DFT results

Within DLPNO-CCSD(T)/CBS//B3LYP-D4 plus ωB97M-V/SMD solvation, the hydrolytic breaking of the Si-Si bond by aqueous acid (H3O⁺) in silicon modeled as the cluster SiH(SiH3)(OH)-SiH3 (with 3 extra explicit water molecules and 1 M etchant, via an associative route) (remark: this method missed its lab check; a structure keeps a stray imaginary mode; probably too high, as the hydronium must stay beside the bond) is found to have a ΔG(separated reactants → intermediate adduct) at 25 °C of 49.8 kJ mol⁻¹.